Computed values

crystal, symmetry, case, theory, remark, result, experiment
ScAl2Si2, P-3m1, -, PET-OMAD-S (machine-learned potential), -, G_VRH 41.76 GPa; VRH-averaged elastic modulus E 107.4 GPa; stiffness matrix element C11 131.2 GPa; stiffness matrix element C12 65.60 GPa; stiffness matrix element C13 55.88 GPa; stiffness matrix element C33 137.2 GPa, -
FeRh4ZnSnPb, I-4m2, -, vdW-DF-cx, -, net magnetic moment μ 0.49 Bohr magnetons per atom, -
LaPdGa5, P4/mmm, "neutral Ga vacancy (3-fold site), 28-site supercell, all Δμ = 0 relative to the elemental phases", DFT-HSE06, doubtful: it includes the strain energy of another functional's geometry, formation energy E_f 0.92 eV, -
(0 1 0) Ti2Ni2GeSi surface, Pmc21, 21.1 Å thin film, DFT-PBEsol, -, density of states within about 0.2 eV of the Fermi energy 0.560 states/eV per atom, -
cubic BP, -, "Cl-on-P substitution, 1/27 substitution", DFT-HSE06, -, calculated largest Eg near the Fermi energy 0.937 eV, "undoped BP (adamantine, F-43m): band gap = 2.0 eV (300 K)"
NiFe, I41/amd, "(110) surface, 9.9 Å film", BEEF-vdW, doubtful: it includes the strain energy of another functional's geometry, surface energy per unit area 2.27 J/m², -
La2Pd6B, R-3m, "(0001) surface, 10.3 Å film", r2SCAN+SOC, doubtful: it includes the strain energy of another functional's geometry, surface energy per unit area 0.94 J/m², -
Hf8Ni6CuAu, Cm, -, DFT-r2SCAN, -, Au–neighbour distance averaged over the 9 closest atoms 2.774 Å; Cu–neighbour distance averaged over the 9 closest atoms 2.676 Å, -
ScAgGa, P-6m2, "Pd-on-Ag substitution, 25% Pd doping", DFT-r2SCAN, -, density of states within about 0.4 eV of the Fermi energy 0.547 states/eV per atom, -
CaTlTeI, R3m, -, DFT-HSE06, -, calculated largest Eg near the Fermi energy 2.640 eV; calculated energy gap between occupied and unoccupied states 2.640 eV, -
SrMgAu2Ga2, P-3m1, "In-on-Mg substitution, 1/9 substitution", DFT-r2SCAN, -, lattice parameter a 4.465 Å; lattice parameter c 7.458 Å; ⟨d⟩ from the doped site to its 12 NNs 2.993 Å; relative change in mean atomic volume 0.164 %, -
InGa2Te4, I-4, "neutral Ga-on-In antisite, 35-atom cell", DFT-HSE06, -, density of states within about 0.4 eV of the Fermi energy 0.445 states/eV per atom, -